Calculated properties

1. a Ga vacancy near the interface of HfO2 on GaN(0001), 3.5 Å into the GaN from interface 1, the Ga face, (0001), of GaN against HfO2, at a site bonded to 4 N: HISS (remark: one site in one model; includes a wider rearrangement of the stack; a broken-symmetry spin state; the same calculation in HSE06 missed its lab check) effective correlation energy U_eff at charge state 0 -0.26 eV
2. AsH3-adsorbed hydroxylated m-HfO2 (001) surface, 7.6 bridging OH groups/nm², molecularly adsorbed at 0.95 per nm²: r2SCAN+rVV10 shortest interfacial As-Hf bond, adsorbate As to substrate Hf 3.06 angstrom, largest-magnitude change in As-H bond length on adsorption (signed) -0.010 angstrom
3. amorphous InGaZnO4 with 6.9 OH per nm², band of the rock of CH3 bonded to Sn (the lower in wavenumber of 2 such; 3 modes per cell) at the reacting site before the step O-SnMe3* + H2O → O-SnMe2(OH)* + CH4 (earlier: SnMe4 binds at O-H and loses Me as CH4), 1.2 nm² cell: PBEsol (remark: not checked against measurements; one small patch, and a learned potential made the glass; rough, from few k-points) IR band intensity per simulation cell (sum over both field directions parallel to the surface) 54 km/mol
4. W (tungsten) [Im-3m, no. 229], solute element Mn at the (110)-oriented free surface, non-reconstructed (5 4 -1) slab, steps ∥ [1-11], 11.6 Å terraces, 8.2 Å of step per Mn atom: PBEsol (remark: the same calculation in r2SCAN+rVV10 missed its lab check) energetic preference for the best step site over the best terrace site (positive for accumulation at steps) 0.30 eV, change in step energy per unit length on moving Mn from the terrace to the step -36 meV/Å, base-10 logarithm of the occupation of the most favourable step site relative to the most favourable terrace site (dilute Boltzmann approximation, 25 °C) 5.0, base-10 logarithm of the occupation of the most favourable step site relative to the most favourable terrace site (dilute Boltzmann approximation, 200 °C) 3.1, base-10 logarithm of the occupation of the most favourable step site relative to the most favourable terrace site (dilute Boltzmann approximation, 400 °C) 2.2
5. amorphous SiO2 surface model (OH coverage = 4.1 nm⁻²), band of the bend of OH bonded to Si (the highest in wavenumber of 3 such; one mode per cell) at the reacting site before the step O-H* + SiMe3(NC4H8) → O-SiMe2(NC4H8)* + CH4, simulation cell of 1.5 nm²: rev-vdW-DF2 (remark: not checked against measurements; one small patch, and a learned potential made the glass) IIR per cell (E ⊥ surface) 14 km/mol
6. the fifth transition state in the aqueous cleavage of the Si-N bond of Si(CH3)(NH2)2-NHSiH3 (a cluster model of SiCN) by H2F3⁻, 3 further explicit waters, etchant at 1 mol/L, associative path; at this point: H transfer: B3LYP-D4/C-PCM length of the Si–N bond to the leaving group 2.033 angstrom, magnitude of the imaginary vibrational frequency 968 1/cm
7. InP (indium(III) phosphide), P(In)–P(In), ground-state configuration in each charge state: DD-r2SCAN minimum principal component of the elastic dipole tensor for q = 0 (positive = expansive) -20.4 eV, middle principal value of the elastic dipole tensor Pij at q = 0 (positive = expands the crystal) -11.1 eV, elastic dipole tensor, max. principal value (q = 0, > 0 for expansion) -0.8 eV
8. non-crystalline Ga2O3, Ga atom (bonded to 4 O; 3.74 Å from the defect) at interstitial H (charge -1; as H on metal; nearest metals Ga at 1.5 Å, Ga at 2.4 Å, Ga at 3.1 Å, Ga at 3.2 Å and Ga at 3.3 Å): LAK on r2SCAN geometries (remark: such values missed their lab check; a learned potential made the glass; usually not the lowest form at this charge) nuclear quadrupole coupling constant C_Q of ⁷¹Ga 21.2 MHz